Si2N2O (Cmc21), O on N's site, net spin 1 μB at charge 0 and 0 μB at charge -1, in a metastable form at charge -1 by HISS (remark: one charge is never the lowest (negative U); such barriers missed their lab check, and real ones can be far lower) => classical barrier for electron capture at charge state 0 (configuration-coordinate diagram) 0.09 eV, electron capture barrier from Marcus theory (initial charge state 0) 0.08 eV, Marcus barrier for valence-band hole capture by the -1 charge state 2.07 eV